Calculated properties

Q: What does r²SCAN give for berlinite (aluminum phosphate) in P3₁21, #152?
A: The magnetic moment is 0.0 μB per atom.

Q: What does HSE06 give for MgMnO₃ in R3̄, #148?
A: The magnetic moment is 0.0 μB per atom.

Q: What does r²SCAN+U give for MnCrF₅ in C2/c, #15 (remark: the magnetic order is undecided)?
A: The magnetic moment is 1.1 μB per atom.

Task: estimate the r²SCAN result for NaHfSe2 in R-3m.
Answer: magnetic moment 0.0 μB per atom

Q: What does r²SCAN+U give for Li₃FeAl₂O₆ in C2/m, #12?
A: The magnetic moment is 0.0 μB per atom.

Q: What does r²SCAN give for Nb₃WMo in C2/m, #12?
A: The magnetic moment is 0.0 μB per atom.

Q: What does r²SCAN give for NaYMgWO₆ in P2₁, #4?
A: The magnetic moment is 0.0 μB per atom.

Q: What does r²SCAN+rVV10 give for RbAg₂Cl₃ in Cmcm, #63?
A: The magnetic moment is 0.0 μB per atom.

Q: What does HSE06 give for R-niobium pentoxide?
A: The magnetic moment is 0.0 μB per atom.

Task: estimate the r²SCAN result for TiTaN in P4/nmm, #129.
Answer: magnetic moment 0.0 μB per atom

Task: estimate the r²SCAN result for Ni₄Ta₂O₉ in Pbcn, #60.
Answer: magnetic moment 0.0 μB per atom

Task: estimate the HSE06 result for Sc₂IrO₆ in P321, #150.
Answer: magnetic moment 0.0 μB per atom

Task: estimate the r²SCAN+rVV10 result for Ba₂Ag₂HfSe₅ in C2/m, #12.
Answer: magnetic moment 0.0 μB per atom

Task: estimate the PBEsol result for YCo₃B₂ in P6/mmm, #191.
Answer: magnetic moment 0.0 μB per atom

Task: estimate the r²SCAN result for CuCdVO4 in Cmcm.
Answer: magnetic moment 0.0 μB per atom

Task: estimate the r²SCAN result for Gd₃Ni₈Sn₄ in P6₃mc, #186.
Answer: magnetic moment 1.6 μB per atom